[r2SCAN] monoclinic BeZnGe2N4 (space group Pc, #7): magnetization M = 0.0 μB per atom
[r2SCAN] orthorhombic CuTbPbSe3 (space group Pnma, #62): density = 7.55 g cm⁻³, energy above the convex hull of competing phases = -11 meV per atom [experiment: CuTbPbSe3 (orthorhombic): density 7.651 g/cm³ (calculated from X-ray cell)]
[r2SCAN] tetragonal MnTiSb (space group P4/nmm, #129): V/N = 19 Å3/atom
[PBEsol] orthorhombic Nd4AsTe3 (space group Cmmm, #65): density = 7.22 g cm⁻³, energy above the convex hull of competing phases = 4 meV per atom, DOS(EF) = 0.44 per eV per atom
[r2SCAN] tetragonal Bi4Ag3Ba2Li (space group P-4m2, #115): V/N = 29 Å3/atom
[r2SCAN] Cd4SeS3 (space group Pmn21): ε_elec from r2SCAN = 5.64
[r²SCAN+rVV10] tetragonal HgAg2SiTe4 (space group I-42m, #121), (001)-oriented surface (remark: may be polar): surface formation energy = 0.9 J/m²
[r²SCAN+rVV10] V3MoO6 (space group R32): bulk modulus B = 218 GPa